Computed values

AuMnSc2C (P4/mmm), 4 GPa by HSE06 (remark: not the ground state; without LO-TO splitting) → ω_max(Γ) 674 1/cm
AlAg2Ba2 (Immm), fixed Sr2Ag2Al cell by HSE06 (remark: without LO-TO splitting) → ω_max(Γ) 233 1/cm